According to r2SCAN meta-GGA, the point defect Se_O in α-quartz SiO2 [P3_221, No. 154] has a nearest-neighbour Se–Si distance, charge state -2 of 2.17 Å and a distance of the Se atom from the lattice site, charge -2 of 0.73 Å.
At the transition-state theory on optB88-vdW//r2SCAN+rVV10 level, the reaction Ru(EtCp)2 → C14H17Ru* + H* (by C-H scission; Ru(EtCp)2 = bis(ethylcyclopentadienyl)ruthenium) at a full inhibitor layer of CF3COOH (bound by CF3COOH → C2O2F3* + ½ H2; 6.3 per nm²) on clean (0001) facet of Ru (surface cell area 1.57 nm², p = 10 Pa) (remark: not checked against measurements; from a constrained structure, not a true saddle; the final products' energy is unknown; the inhibitors move aside, over an unknown barrier; with estimated vibrations) shows a log10 of the net rate per site in s⁻¹ at 150 °C, ignoring competing reactions of -43.5, a log10 of the net rate per site in s⁻¹ at 250 °C, ignoring competing reactions of -35.5 and a log10 of the net rate per site in s⁻¹ at 350 °C, ignoring competing reactions of -30.0.
At the DFT-LDA level, the perovskite phase of SrTiO3 ((111) film at +0.5% biaxial strain, space group Cc, pseudocubic axes a ≤ b ≤ c, single domain at 0 K and fixed strain) (remark: the same calculation in r2SCAN+rVV10 missed its lab check; functionals disagree on how polar it is; seems to include a switch that may be irreversible; the cell is polar, so this may be a frozen ferroelectric's response; r2SCAN+rVV10 missed a lab check of how strain shifts anatase's soft mode; omits the quantum motion that keeps real SrTiO3 non-polar) shows a P_ind normal to the film (E = 1 MV/cm, softer sense) of 32.50 μC/cm² and a capacitive energy density at 1 MV/cm (E ⊥ film plane, softer bias direction) of 6.03 J/cm³.
At the rev-vdW-DF2 on r2SCAN+rVV10 geometries level, one N2 molecule in a-BN (sp²) (at one cell's bottleneck, in a ring of 8 B and 8 N atoms, centred 2.1 Å from the nearest atom of the undisturbed glass, closest contact N to B 1.97 Å) (remark: not checked against measurements; the glass is a bond-switching model; for the intact gas, which may also react with the glass) shows an overall permeation barrier along the optimal minimum-energy path (MEP) through the glass, referenced to the isolated gas species of 1.65 eV and a diffusion activation energy E_D (maximum along the most favourable pathway through the glass, measured from the most stable site) of 1.55 eV.
According to ωB97M(2)//PBE0-D3(BJ), the gas-phase reaction Ta(NEtMe)5 → Ta(NHMe)(NEtMe)4 + C2H4 (remark: not checked against measurements) has an enthalpy change of the reaction at 298 K of 75.8 kJ/mol.
At the harmonic transition-state theory on RPBE//rev-vdW-DF2 level, the loss of one H atom from adsorbed CH3OH to the Al/Rh-terminated RhAl(110) surface, leaving CH3O* and H* shows a log10 of the rate constant of the forward reaction in s⁻¹ at 200 °C of 8.1, a log10 of the rate constant of the forward reaction in s⁻¹ at 300 °C of 8.9, a log10 of the rate constant of the forward reaction in s⁻¹ at 400 °C of 9.5, a log₁₀(k_−1/s⁻¹), reverse step, per site with θ = 1 for each reacting adsorbate, T = 300 °C of 4.7 and a log10 of the probability of reaction per surface impingement from the gas at 300 °C of -6.0.
At the scalar-relativistic r2SCAN level, the Se–Ba pair (neutral atoms, isolated) (lowest-lying state found, rV(r)/(Z_1Z_2) in atomic units) (remark: not checked against measurements) shows a screening function at an interatomic distance of 0.7 Å of 0.0235, a screening function at an interatomic distance of 0.8 Å of 0.0162, a screening function at an interatomic distance of 0.9 Å of 0.0115, a screening function at an interatomic distance of 1 Å of 0.00840, a screening function at an interatomic distance of 1.1 Å of 0.00626 and a screening function at an interatomic distance of 1.2 Å of 0.00468.
According to rev-vdW-DF2, a vacancy of Cl in free-standing monolayer ZrNCl (β) has a stable defect charge q (E_F = midgap) of 1 e.
According to PBEsol + Boltzmann transport with a constant mean free path, Y4RuCd [F-43m, No. 216] (structure optimized with r2SCAN) (remark: not checked against measurements) has an orbital contribution to the transverse MR ratio (3-axis avg., B·λ = 100 T·nm) of 7.3 %, an orbital contribution to the transverse MR ratio (3-axis avg., B·λ = 1000 T·nm) of 170 %, an ordinary (orbital) longitudinal magnetoresistance averaged over three axes at a field–mean-free-path product of 100 T nm of 3.6 % and an ordinary (orbital) longitudinal magnetoresistance averaged over three axes at a field–mean-free-path product of 1000 T nm of 37 %.
At the r2SCAN on r2SCAN+rVV10 geometries level, a Cl atom (bonded to Mo) of intact adsorbed MoCl5 on uncovered (110) face of molybdenum (adsorption density 0.89 nm⁻²) (remark: may be in another magnetic state; at best metastable, as a reacted form is lower) shows a ground-state q_Bader(Cl) of -0.57 e.
According to DD-PBE0 on HSE06 geometries, the point defect Ge_N in alpha-GaN (charge +2, spin 3/2, about C3v symmetry, nucleus: Ga with 3 N at 1.90 Å and 1 Ge at 2.39 Å, 2.39 Å from the atom with the most spin, mean of 3 alike) has a ⁶⁹Ga quadrupolar coupling constant C_Q of 53.2 MHz and a local spin population from Voronoi analysis of 0.136 electrons.
At the RPBE at r2SCAN's lattice level, C_Si–Ni_i in Si-I (charge state 0, Cs symmetry) (remark: further local modes may be missing) shows a ⟨d(C–Si)⟩ (defect C, 4 neighbors, 64-site cell, 1 k-point) of 2.009 Å.
According to DD-r2SCAN, Os on Zr's site in monoclinic ZrO2 [P21/c] (net spin 1 μB at charge -1 and 0 μB at charge -2) has a (−1/−2) charge transition level above the VBM of 4.90 eV and a (−1/−2) charge transition level below the CBM of 1.11 eV.
According to LAK on r2SCAN geometries, an In atom (bonded to 6 O; 2.67 Å from the defect) at interstitial H (charge +1; as a hydroxyl; nearest metals In at 2.7 Å, Ga at 2.7 Å, In at 2.8 Å, In at 2.8 Å and Ga at 3.2 Å) in amorphous multicomponent oxide with In, Ga and Zn cations in a mole ratio of 4:2:3 (remark: such values missed their lab check, which had only other elements; a learned potential made the glass) has a nuclear quadrupole interaction constant C_Q(¹¹⁵In) of 114 MHz.
According to transition-state theory on ωB97M-V//PBE0-D3(BJ), the gas-phase reaction P(NEt2)3 + H2O → P(NEt2)2(OH) + HNEt2 (remark: not checked against measurements; the barrier from the reactants' complex may be much higher) has a log10(k′/s⁻¹), with k′ the pseudo-first-order rate constant at 100 Pa co-reactant and 200 °C of -12.7, a log10(k′/s⁻¹), with k′ the pseudo-first-order rate constant at 100 Pa co-reactant and 300 °C of -10.2 and a log10(k′/s⁻¹), with k′ the pseudo-first-order rate constant at 100 Pa co-reactant and 400 °C of -8.3.
According to r2SCAN + defect scattering theory, off-center H on Si's site in NiSi2 [Fm-3m] (remark: not checked against measurements; the real crystal may never be dilute in its defects) has a residual resistivity per atomic percent in the dilute limit of 11.7 μΩ cm per at.%.
At the HSE06 on r2SCAN+rVV10 geometries level, a substrate-free film with 6 layers of cations cut parallel to (001) from a theta-phase Al2O3 crystal (C2/m) (indices in the a, b, c = 11.8, 2.9, 5.6 Å setting, adsorbate-free) (remark: not checked against measurements) shows an energy of the crystal that it was cut from relative to the bulk α (corundum, R-3c) phase of 44.9 meV per cation.
According to r2SCAN meta-GGA, crystalline InAs (F-43m) containing 6.25 Sn_In impurities per hundred In sites (1.1×10²¹ cm⁻³) (periodically arranged neutral impurities, cell dimensions from r2SCAN+rVV10 for the undoped crystal, no spin-orbit interaction) (remark: not checked against measurements; the sampled k-points may miss some valleys) has a Fermi energy measured from the bottom of the conduction band of 1.377 eV.
At the TASK level, one W atom replacing In in the vicinity of the bixbyite-type In2O3(001)/amorphous Al2O3 interface (in bixbyite In2O3, 3.7 Å from interface 1) (remark: one site in one model; the same calculation in HSE06 missed its lab check) shows a +3/+2 ionization level above the VBM of bixbyite In2O3 of 1.91 eV.
At the LAK + Boltzmann transport with a constant mean free path level, B2 RhIn (structure optimized with r2SCAN) (remark: the same calculation in r2SCAN missed its lab check; the lattice has imaginary phonons at 295 K in one or more functionals; the mean Hall coefficient's sign depends on the scattering that is assumed) shows a weak-field ordinary Hall coefficient at 295 K of -2.04 ×10⁻¹⁰ m³/C.
At the HSE06 on r2SCAN+rVV10 geometries level, ZrO2:Ge (3.12 cat%) in the monoclinic P21/c phase (cell and ions relaxed to zero stress, single Zr31GeO64 SQS cell) (remark: not checked against measurements) shows a theoretical band gap E_g (counting any defect levels) of 5.09 eV.
At the CCSD(T)//ωB97X-D3(BJ) level, gaseous MnI3 (name: manganese triiodide) (remark: not checked against measurements; includes a large, rough spin-orbit shift; probably a little low, as the bonds to iodine come out too short) shows a first VDE of the corresponding monoanion of 4.79 eV.
According to r2SCAN-D4//ωB97X-D3(BJ), the gas-phase dissociation Ru(allyl)2 → Ru(allyl) + allyl (remark: not checked against measurements; a ground state's spin is unsure) has a bond cleavage energy at 0 K of 3.15 eV.
At the transition-state theory on rev-vdW-DF2//r2SCAN+rVV10 level, MoO2Cl2 adsorbed on a full inhibitor layer of butanethiol (bound by BuSH + OH* → C4H9S* + H2O; 4.1 per nm²), less one molecule per cell, on OH-terminated a-WO3 (4.1 OH/nm²) as a model for tungsten native oxide (cell footprint 1.46 nm²) (remark: not checked against measurements; one patch of a glass that a learned potential made; with estimated vibrations) shows a k_B T² d ln k_des/dT for molecular desorption at 400 °C of 0.69 eV, a log10 of the molecular desorption rate constant in s⁻¹ at 250 °C of 11.3 and a log10 of the molecular desorption rate constant in s⁻¹ at 400 °C of 12.8.